{"compound": "CsAuAgCl3", "space_group": "Ama2", "system": "+3.6% biaxial strain in the (001) plane, other dimensions held", "method": "PBE", "mean nearest-neighbour (NN) spacing [Å]": 2.675, "shortest center-to-vertex distance in the Au coordination polyhedron [Å]": 2.328, "distance from gold to the furthest atom in its first coordination sphere [Å]": 2.328}
{"compound": "ordered GeS1.5Se0.5", "space_group": "P3m1", "system": "lattice parameters set to Sn2S3Se values", "method": "PBE+D3(BJ)", "mean nearest-neighbour (NN) spacing [Å]": 2.533, "average of the 6 shortest interatomic distances from the Ge site [Å]": 2.540}
{"compound": "Hf3GeO8", "space_group": "P-42m", "system": "on the lattice of Hf3ZrO8", "method": "r2SCAN", "mean nearest-neighbour (NN) spacing [Å]": 1.971, "average of the 4 shortest interatomic distances from the Ge site [Å]": 1.797}
{"compound": "Sr2H3I", "space_group": "P-3m1", "system": "uniaxial [1-100] strain of +2%, laterally clamped", "method": "PBE", "mean nearest-neighbour (NN) spacing [Å]": 2.678, "shortest center-to-vertex distance in the Sr coordination polyhedron [Å]": 2.469, "distance from strontium to the furthest atom in its first coordination sphere [Å]": 2.507}